First-principles data

Q: What does a collision-limit estimate on ωB97M(2)//PBE0-D3(BJ) give for the gas-phase reaction La(iPr-amd)3 → La(iPr-amd)2 + iPr-amd (iPr-amd: N,N'-diisopropylacetamidinato) (remark: not checked against measurements; the functionals disagree widely)?
A: The log10(k∞,max/s⁻¹) at 200 °C is -30.7, the log10(k∞,max/s⁻¹) at 300 °C is -21.5 and the log10(k∞,max/s⁻¹) at 400 °C is -15.0.

Task: estimate the HSE06-D3(BJ)//r2SCAN+rVV10 result for the reaction O-H* + SiH2Cl2 → O-SiH2Cl* + HCl (first ligand exchange) on hydroxylated wurtzite ZnO(0001) with 5.6 bridging OH/nm² (1.08 nm² slab cell) (remark: not checked against measurements; a more strongly bound state lies off this path; the polar slab has an unscreened field).
Answer: pre-reaction adsorption energy, negative when bound -1.74 eV